Calculations on a single gas-phase pair of neutral Cu and La atoms (energies in the center-of-mass system, classical scattering by the repulsive branch of the lowest state identified) with scalar-relativistic ωB97M-V (remark: not checked against measurements) yield a σm at 100 eV of 4.28 Å², a σm at 300 eV of 2.76 Å², a σm at 1000 eV of 1.59 Å² and a σm at 3000 eV of 0.845 Å².
With r2SCAN+rVV10, we obtain for antipolar orthorhombic (Pbca) HfO2 doped with 9.38 cat.% Zn, charge-compensated by oxygen vacancies on 4.69% of the O sites (zero pressure, one Hf29Zn3O61 SQS) (remark: not checked against measurements) a calculated Eg (counting any defect levels) of 3.9 eV.
With HSE06 on r2SCAN geometries, we obtain for an O atom (bonded to 2 Ga and 1 Zn; 3.85 Å from the defect) at an O vacancy holding one H (charge -1; as H on metal; the missing O was bonded to 2 In and 2 Zn; nearest metals In at 1.7 Å, Zn at 1.9 Å, Zn at 2.0 Å, Zn at 2.6 Å and Zn at 3.3 Å) in amorphous In-Ga-Zn oxide (In:Ga:Zn = 1:1:2) (remark: such values missed their lab check; a learned potential made the glass; it may ionize in a larger cell; metals trap two of the electrons, and in HSE06 such forms are almost never as stable as charge +1; includes a lasting rearrangement of the glass) a ¹⁷O C_Q of -4.44 MHz.
Calculations on La replacing Al at the peak of the γ-surface path for a 1/6[11-2] displacement on (111) in Al [Fm-3m] with RPBE on r2SCAN geometries (remark: not checked against measurements) yield a segregation energy at the site closest to the fault plane (negative = bound) of -0.479 eV.
Calculations on the reaction Rh(acac)3* → Rh(CH3C(O)CHC(CH2)O)(acac)2* + H* on Rh(111) precovered with 5.1 H per nm² (1.57 nm² cell, acac: acetylacetonate) with harmonic transition-state theory on optB88-vdW//rev-vdW-DF2 (remark: the same calculation in rev-vdW-DF2 missed its lab check on clean surfaces' barriers; any barrier to entering the layer is left out; may be too fast, as any rise to the separated fragments isn't counted) yield a log₁₀ of the reaction probability per gas-surface collision at 300 °C, without blocking by the layer of 0.0.
Calculations on aqueous [Cu(OH)3(H2O)]⁻ (square planar, doublet) with ωB97M-V/SMD//B3LYP-D4 with no outer waters yield an IAO-derived charge on the copper atom of 1.37 e, an intrinsic atomic orbital (IAO) charge of the aqua ligand of 0.07 e, an average IAO charge per hydroxide ligand of -0.81 e, a most positive H atomic charge (IAO) of 0.428 e and a spin population at the Cu center of 0.69.
Calculations on gaseous Zr(HCOO)Cl3 with ωB97X-D3(BJ) yield an electric dipole magnitude of 3.12 D.
Calculations on the dissociation of gaseous GeCl2(NH3) into GeCl2 and NH3 with PBE0-D3(BJ)//ωB97X-D3(BJ) (remark: not checked against measurements) yield a bond dissociation energy at 0 K of 0.89 eV.
Calculations on polar orthorhombic (Pca21) ZrO2 with Ge on 6.25% of the cation sites ((001) film at +1% biaxial strain, one quasi-random Zr30Ge2O64 cell, single domain, axis 1 the long one and 3 along the polarization as counted from fluorite) with r2SCAN+rVV10 (remark: not checked against measurements) yield a d33,f along the film normal of -5.75 pm/V.
Calculations on CF4 on an initially clean TiO2(101) surface, anatase polymorph (adsorbed without dissociation, 0.86/nm²) with r2SCAN+rVV10 (remark: not checked against measurements) yield an E_slab+ads − E_slab − E_ads,free of -0.33 eV.
With r2SCAN on r2SCAN+rVV10 geometries, we obtain for a free-standing (100) film of 6 cation layers cut from polar orthorhombic (Pca21) HfO2 (polar axis c, with 2 HCl taken up on each face per 25 Å² cell) (remark: not checked against measurements) a surface energy γ (mean of both faces, relative to the crystal and free HCl at 0 K) of 0.0 J/m^2, an energy above the monoclinic bulk (space group P21/c), with HCl referenced to the free molecule at 0 K of 71.3 meV per cation, a bulk energy difference ΔE, parent phase minus monoclinic (P21/c) phase of 61.7 meV per cation and a total-energy change on adsorption per HCl added to the pristine slab (negative if stabilizing) of -1.313 eV.
Calculations on ZB Al0.75Sc0.25N containing 8.33% yttrium (cation basis) (zero pressure, one Al32Sc12Y4N48 SQS) with HSE06 on r2SCAN+rVV10 geometries (remark: not checked against measurements) yield an E − Ewz of 123.3 meV per formula unit.
With r²SCAN, we obtain for a freestanding 2.28-nm-thick (001)-oriented thin film of TaP [I41md] (asymmetric slab of 16 atomic layers, Ta-terminated top surface, 300 K, transport along the higher-conductivity in-plane <100> direction) (remark: not checked against measurements; magnetic here, unlike the bulk, perhaps spuriously; functionals differ widely on its moments) a ballistic electrical conductance per unit transverse length of 8.01 G₀/nm, a Sharvin conductance per unit cross section GSh/A of 0.272 ×10¹⁵ S/m², a Sharvin conductance per unit area relative to the bulk value of 5.33, a conductivity relative to bulk at the same constant relaxation time of 4.11 and a majority-spin ballistic conductance fraction G_maj/(G_maj + G_min) of 50 %.
With r²SCAN, we obtain for an In atom (bonded to 4 O; 3.14 Å from the defect) at an O vacancy holding one H (charge -1; as H on metal; the missing O was bonded to 2 Ga and 1 Zn; nearest metals Ga at 1.4 Å, Ga at 1.4 Å, Zn at 1.9 Å, Ga at 3.8 Å and In at 3.8 Å) in amorphous InGaZnO4 of low density (5.24 g/cm³) (remark: not checked against measurements; a learned potential made the glass; metals trap two of the electrons, and in HSE06 such forms are almost never as stable as charge +1; without the cell's charged background, about 0.2 eV higher per unit of positive charge; with the core hole its sign may differ) an In 1s binding energy shift without final-state effects, relative to the In average in the defect-free film of -0.08 eV and a defect-induced initial-state shift in the In 1s binding energy of the same atom of -0.06 eV.
Calculations on antipolar orthorhombic (Pbca) ZrO2 doped with 3.12 cat.% Sr, charge-compensated by oxygen vacancies on 1.56% of the O sites (epitaxially strained to the (111) plane of the polar phase at 0% biaxial strain, in its own lowest-energy orientation, single Zr31SrO63 SQS) with GGA-PBEsol (remark: not checked against measurements) yield a short lattice constant of the pseudocubic cell of 5.041 Å, an intermediate pseudocubic lattice parameter of 5.099 Å and a longest edge of the pseudocubic cell of 5.264 Å.
Calculations on a freestanding (112)-oriented tetragonal ZrO2 (P42/nmc) thin film with a thickness of 8 cation layers (indices for (a, b, c) = (3.6, 3.6, 5.2) Å, 3 NH3(ads) per 37 Å² on each side) with PBEsol on r2SCAN+rVV10 geometries (remark: not checked against measurements) yield a bulk energy difference ΔE, parent phase minus monoclinic (P21/c) phase of 78.7 meV per cation.